Simulation summary

At the r2SCAN on r2SCAN+rVV10 geometries level, an O atom (in F4HO2W; bonded to H and O; donating an H bond to O) of the adsorbed product of the step O-WF5* + H2O2 → O-WF4(OOH)* + HF (earlier: WF6 binds at O-H and loses F as HF) on (101) face of alpha-cristobalite SiO2 carrying 4.9 hydroxyls per square nanometre as single silanols (θ = 0.61 nm⁻²) (remark: the product may have lower forms; less sure, as electrons probably drifted into a level that the hole pulls down) shows an O Bader charge (core-hole state, incl. hole charge) of -0.34 e and a screening electrons gained by the adsorbate with the core hole (Bader count, which overstates charge transfer) of 0.21.

At the RPBE level, the Σ9(221)[1-10] STGB in CsCl-type NiAl with Co substituted for Ni (boundary loaded with 1.35 solute atoms per nm²) (remark: not checked against measurements; a lower structure may exist; the solute's site lies off the boundary plane) shows an E_seg (best site, relative to the matching site in bulk NiAl, negative if bound) of 0.06 eV.